Y2ScGa9 (P4/mmm), Tb substitutional on Y, 1 in every 4 substituted by DFT (r2SCAN) => density of states within about 0.4 eV of the Fermi level 0.447 states/eV per atom, spin polarisation near the Fermi level -20.60 %, net spin moment of the cell 5.83 μB, largest spin moment on one atom 6.021 μB
potassium nitrite(001) slab (P2_1/c), 16.8 Å slab by HSE12s => ionization energy 6.5 eV
Ti2Ru3Ni2Al3 (P4mm), (110) surface, 8.5 Å film by r2SCAN+rVV10 => work function 4.8 eV
Mn2VPO7 (Cm), Zn substitutional on Mn, 1 in every 8 substituted by optPBE-vdW (remark: doubtful: it includes the strain energy of another functional's geometry) => substitution energy 0.3 eV
La4PSe2S (I4/mmm) by SevenNet-l3i5 (machine-learned potential) => energy of formation -2.0 eV/atom
Sc5CoAg4(110) slab (P4/mmm), 6.9 Å slab by DFT (PBEsol) => surface energy 1.3 J/m2
Ba2Se3(001) slab (P-1), 19.5 Å slab by DFT (LDA) (remark: doubtful: it includes the strain energy of another functional's geometry) => surface energy 0.4 J/m2
W5Ag3(100) slab (Immm), 8.3 Å slab by DFT (PBEsol) => work function 4.3 eV
Ti2Au(001) slab (I4/mmm), 16.7 Å slab by vdW-DF-cx => density of states within about 0.2 eV of the Fermi level 1.190 states/eV per atom
Nb4CrSi3(101) slab (I4/mcm), 10.9 Å slab by hybrid DFT (HSE06) (remark: doubtful: it includes the strain energy of another functional's geometry) => surface energy 2.6 J/m2
LaBiO2Te(100) slab (I4mm), 4.0 Å slab by DFT (r2SCAN) => surface energy 0.6 J/m2
Ru3Ir2 (P-6m2), Au substituting for Ir (site 1 of 2), 6.25% Au by MS-PBEl => density of states within about 0.4 eV of the Fermi level 0.874 states/eV per atom